DFT results

* amorphous Ta2O5 between TiN(001) electrodes with 5.2 more O per nm², N atom (bonded to 6 Ti at 2.09 to 2.13 Å; 4.3 Å into the electrode from the electrode's outer plane) in a stack: PBEsol ΔSCF on r2SCAN geometries (remark: atoms' shifts narrowly missed their lab check; one small model of the interface) binding energy of the nitrogen 1s core level from the Fermi energy, calibrated using one experimental line 397.47 eV, N 1s CLS vs. mean BE inside the electrode 0.00 eV, initial-state shift ΔE_B of the N 1s level relative to its mean in the interior of the electrode 0.00 eV, core-hole screening contribution to the N 1s binding energy shift from the average line position inside the electrode 0.00 eV
* bare (100)-oriented germanium surface with asymmetric dimers in a primitive (2×2) pattern, O atom (bonded to Mo, and to Ge of the surface) of intact adsorbed MoO2Cl2, coverage 0.78 per nm²: r2SCAN ΔSCF on r2SCAN+rVV10 geometries (remark: its lab check passed, but had no case like this; less sure, as electrons probably drifted into a level that the hole pulls down) O 1s BE (vs. E_vac of the adsorbate-free surface, one-point calibration to experiment) 535.60 eV
* the gas-phase dissociative electron attachment e⁻ + Mo(PhEt)(CO)3 → Mo(CO)3⁻ + PhEt, PhEt: ethylbenzene: r2SCAN-D4//ωB97X-D3(BJ) (remark: not checked against measurements) thermochemical threshold E_th(0 K) 1.27 eV
* low-density a-InGaZnO4 model with ρ = 5.53 g·cm⁻³, O atom (bonded to 1 In, 1 Ga and 1 Zn; 3.25 Å from the defect) at interstitial H (charge +1; as a hydroxyl; nearest metals Zn at 2.5 Å, Ga at 2.7 Å, In at 2.8 Å, Zn at 2.9 Å and Zn at 3.0 Å): r2SCAN (remark: such values missed their lab check; a learned potential made the glass; the sign means little, as η is near 1) electric quadrupole coupling constant C_Q of the O-17 nucleus -4.48 MHz, η (EFG) 1
* amorphous Al2O3 on amorphous InGa3Zn2O8, O atom (bonded to 1 Al at 1.75 Å, 1 Ga at 1.85 Å and 1 Zn at 1.97 Å; 3.9 Å from the defect's centre; 0.2 Å into the amorphous InGa3Zn2O8 from the interface) at an O vacancy with added 2 H (charge +2; 0.9 Å into the amorphous InGa3Zn2O8 from the interface) in a stack: r2SCAN ΔSCF on HSE06 geometries (remark: atoms' shifts narrowly missed their lab check; one small model of the interface; includes a wider rearrangement of the stack) O 1s core-level shift (CLS) referenced to the same atom in the defect-free cell 0.05 eV
* AlN(10-10), with one NH2 on each top Al and one H on each top N, after adsorbing 1.1 HF per nm², 0.93 nm² cell: r2SCAN+rVV10 mean Bader charge per added fluorine atom bonded to 1 Al -0.90 e, average F–Al distance for added F with 1 bonded Al neighbours 1.693 Å
* antipolar orthorhombic (Pbca) Hf0.5Zr0.5O2 with Ce on 6.25% of the cation sites, clamped to the polar phase's (111) plane at +2% biaxial strain, in its own lowest orientation, one quasi-random Hf15Zr15Ce2O64 cell: LDA (remark: not checked against measurements) calculated bandgap (counting any defect levels) 2.15 eV
* freestanding GaN thin film with (11-20) orientation and 10 cation layers derived from the wurtzite structure (P63mc), with 1 NH3 taken up on each face per 29 Å² cell: r2SCAN+rVV10 (remark: not checked against measurements) polar displacement ratio u_mid/u_bulk (mid-film component along u_bulk) 100 %, absolute in-plane polar displacement of the cations with respect to the anions at mid-film 0.640 Å, abs. OOP polar displacement, cations vs. anions, film center 0.000 Å
* bare W(110), HfCl4 adsorbed on a full inhibitor layer of 2,2,6,6-tetramethyl-3,5-heptanedione (enol) (bound by Hthd → C11H19O2* + ½ H2; 1.3 per nm²), 1.48 nm² cell: optB88-vdW//r2SCAN+rVV10 (remark: not checked against measurements; it binds more strongly between the inhibitors) molecular ΔE_ads (negative for binding) -0.67 eV
* (2×2)-O/Ru(0001) (0.25 ML, hcp hollow), C atom (bonded to 3 H and C) of intact adsorbed EtSH, coverage 0.99 per nm²: RPBE ΔSCF on r2SCAN+rVV10 geometries (remark: its lab check passed, but had no case like this) binding energy E_b of the carbon 1s level with respect to the Fermi energy after calibration to one experimental line 284.80 eV
* F occupying the oxygen site in amorphous 2:1:3 In-Ga-Zn oxide, at an O site originally bonded to In at 2.05 Å, Zn at 2.16 Å, In at 2.28 Å, In at 2.29 Å: DD-PBE0 (remark: a learned potential made the glass; not checked against measurements; one site in one model; the ion has left its site, so it's more like an interstitial near a neutral vacancy) trap depth E_c − E_t (+1/-1) -1.00 eV
* Ta at the coincidence interface of Ru(0001) with β-Si3N4(0001), one solute atom per 1.58 nm², matched at 25:3 surface cells, rotated by 30°, Si3N4 strained by 2.6% and 2.6%: r2SCAN (remark: not checked against measurements; an idealized interface, with no sites tried inside the Si3N4) ΔE_seg for the most stable segregation site, bulk Ru substitutional reference (negative = attractive) -1.15 eV
* RbTe6 [C2/c, monoclinic], r2SCAN structure, axes b < a < c: LAK + Boltzmann transport with a constant mean free path (remark: the same calculation in r2SCAN missed its lab check; without dispersion, so weakly bound layers or chains may lie too far apart; so anisotropic that a polycrystal's value can lie far from the mean; numerically unsure, as it hardly conducts in one direction) Hall carrier density at 295 K from the absolute value of the average Hall coefficient 0.170 ×10²² cm⁻³
* HF attack on Si(CH2SiH3)F2-CH2SiH3 (a cluster representing SiC or SiCO) in water leading to Si–C cleavage, 3 further explicit waters, etchant at 1 mol/L, associative path: ωB97M-V/C-PCM//B3LYP-D4 (remark: this method missed its lab check) largest free energy barrier at 25 °C measured from the reactants or any preceding minimum 163.8 kJ/mol, common logarithm of the transition-state theory (TST) rate per bond per second in 1 molar etchant at 25 °C -15.9
* abstraction Zn(C2H5)2(g) + H(g) → Zn(CH3CH)(C2H5)(g) + H2(g): PW6B95-D3(BJ)//ωB97X-D3(BJ) (remark: the same calculation in ωB97M-V missed its lab check on activation energies) activation enthalpy ΔH‡ at 298 K for the doublet pathway from isolated reactants 12.0 kJ/mol
* a-In–Ga–Zn–O with cation ratio In:Ga:Zn = 5:1:3, In atom (bonded to 6 O; 3.02 Å from the defect) at interstitial H (charge +1; as a hydroxyl; nearest metals In at 2.5 Å, In at 2.6 Å, In at 2.7 Å, In at 2.7 Å and In at 3.0 Å): HSE06 on r2SCAN geometries (remark: such values missed their lab check, which had only other elements; a learned potential made the glass) ¹¹⁵In NMR quadrupolar coupling parameter C_Q 126 MHz
* surface reaction CCHCHCCHC_ads → CCHCHC_ads + CHC_ads over Ni(111): harmonic transition-state theory on rev-vdW-DF2 (remark: this method missed its lab check on barriers; the barrier may be too low, as DFT didn't follow the whole path) log10 of the rate constant of the forward reaction in s⁻¹ at 200 °C 2.0, log10 of the rate constant of the forward reaction in s⁻¹ at 300 °C 4.0, log10 of the rate constant of the forward reaction in s⁻¹ at 400 °C 5.4, 300 °C reverse rate constant per site at unit coverages, log10(k/s⁻¹) 4.9
* +2 charge state of the peroxide created when holes self-trap in amorphous 10:1:1 In-Ga-Zn oxide, on atoms within a few Å of an O site at the top of the valence band, originally bonded to Zn at 1.99 Å, In at 2.00 Å, In at 2.05 Å: HISS (remark: a learned potential made the glass; not checked against measurements, and a related check on crystals missed; one site in one model; includes a lasting rearrangement of the glass) trap depth E_c − E_t (+2/0) 1.69 eV, trap level E_t − E_v (+2/0) 1.31 eV
* H interstitial near the Al2O3/GaN(0001) interface, 5.1 Å into the GaN from interface 2, the N face, (000-1), of GaN against Al2O3, bonded to 1 N at charge +1, bonded to 3 Ga at charge -1: HSE06 (remark: one site in one model; this method missed its lab check) effective U for charge state 0 -2.00 eV
* face-centered cubic Ir, Ag-vacancy complex (Ag_Ir–V_Ir), in the lowest form on its migration path: r2SCAN (remark: the same calculation in PBEsol missed its lab check) relaxation volume ΔV_rel -2.8 Å³
* HCl on β-Si3N4(0001) with 6.0 Si-H and 6.0 NH per nm², coverage 0.67 per nm², intact: rev-vdW-DF2//r2SCAN+rVV10 (remark: not checked against measurements) energy of adsorption, negative when adsorption is favorable -0.33 eV
* loss of one Si atom from adsorbed SiOH to the Mo(321) surface, leaving OH* and Si*: r2SCAN+rVV10//rev-vdW-DF2 (remark: the same calculation in rev-vdW-DF2 missed its lab check) E_TS − E_IS, with the adsorbed reactant as initial state 0.17 eV
* YAG (Y3Al5O12) [Ia-3d], C on Al's site, on the 24d site with 4 O neighbours at a mean 1.77 Å: DD-RSH-CAM (remark: the host's gap may be too wide; this method missed its lab check) trap level E_t − E_v (+1/-1) 6.38 eV, trap depth E_c − E_t (+1/-1) 1.71 eV
* gaseous TiCp(NH2), name: amido(cyclopentadienyl)titanium: ωB97M-V//ωB97X-D3(BJ) (remark: not checked against measurements; a ground state's spin is unsure; spin-contaminated; more diffuse functions might bind the anion more; the ion is at best metastable) adiabatic EA 0.00 eV, anion VDE 0.07 eV
* O/TiN(111) (1 ML in bulk-continuation N sites, 1/3 of the O present as OH), O atom (bonded to Ru) of intact adsorbed RuO4, coverage 1.08 per nm²: RPBE ΔSCF on r2SCAN+rVV10 geometries (remark: not checked against measurements; an idealized termination; partly dissociated, with a bond stretched by over 18%; a bond of the surface opens; a charge-transfer final state, so the main line may lie higher) O 1s BE shift (after adding the work function of the surface without adsorbates, reference: O attached to Ru in RuO4 vapor) -5.56 eV
* antipolar orthorhombic (Pbca) HfO2 with Al on 12.5% of the cation sites and compensating vacancies on 3.12% of the O sites, with the dopants filling adjacent cation planes in turn, normal to the polar phase's c axis, stress-free, Hf28Al4O62 cell: r2SCAN (remark: not checked against measurements) shortest edge length of the pseudo-cubic unit cell 4.976 Å, length of the middle pseudocubic axis 5.018 Å, longest pseudocubic lattice parameter 5.186 Å
* gas-phase electron–SiHFI2 collision process yielding the SiHI2⁺ fragment ion, a neutral F atom and 2 free electrons: r2SCAN-D4//ωB97X-D3(BJ) (remark: not checked against measurements) thermochemical threshold E_th(0 K) 13.62 eV
* gaseous SiCl2(NEtMe), name: dichloro(ethylmethylamido)silicon: binary-encounter-Bethe (BEB) theory on Hartree-Fock orbitals with an ωB97M-V threshold (remark: not checked against measurements) Maxwellian EII rate coefficient at kT_e = 2 eV 5.1e-16 m³/s, Maxwellian EII rate coefficient at kT_e = 3 eV 3.7e-15 m³/s, Maxwellian EII rate coefficient at kT_e = 5 eV 2.4e-14 m³/s, Maxwellian EII rate coefficient at kT_e = 10 eV 1.3e-13 m³/s
* aqueous half-reaction [MoOCl(OH)3(H2O)]⁻ + e⁻ ⇌ [MoCl(OH)5]²⁻: ωB97M-V/SMD//B3LYP-D4 with 12 explicit outer waters (remark: the method's mean absolute error on like measurements is 0.19 V) standard reduction potential E° versus the standard hydrogen electrode -0.61 V
* gaseous SiH2ClCH3: ωB97X-D3(BJ) μ_tot 1.95 D
* amorphous HfO2 with 6.7 OH per nm², inhibitor layer of butyl(dimethylamino)dimethylsilane (bound by SiMe2(nBu)(NMe2) + H* → SiC6H15* + C2H7N), 1.19 nm² cell: optB88-vdW//r2SCAN+rVV10 (remark: r2SCAN+rVV10 missed its lab check on layers' densities and losses; one patch of a glass that a learned potential made) differential adsorption reaction energy per molecule, 0 → 0.8 molecules/nm² (negative = exothermic) -1.47 eV, differential adsorption reaction energy per molecule, 0.8 → 1.7 molecules/nm² (negative = exothermic) -1.32 eV, differential adsorption reaction energy per molecule, 1.7 → 2.5 molecules/nm² (negative = exothermic) -1.07 eV, differential adsorption reaction energy per molecule, 2.5 → 3.3 molecules/nm² (negative = exothermic) -0.51 eV
* H-covered Si(001)-2×1, neutral C atom on Si's site, 2.36 nm² cell: rev-vdW-DF2//r2SCAN+rVV10 (remark: r2SCAN+rVV10 missed its lab check) segregation energy from the ninth to the top atomic layer, negative if favourable -0.85 eV, second-layer (first subsurface layer) segregation energy, referenced to the ninth layer, negative if favourable -0.46 eV, E_seg(9→3), inter-row site, negative = favourable 0.39 eV, E_seg, 9th → 3rd layer, under a dimer row (negative if favorable) -0.56 eV, energy of the atom in the fourth layer between the dimer rows relative to the ninth layer 0.26 eV, energy of the atom in the fourth layer under a dimer row relative to the ninth layer -0.41 eV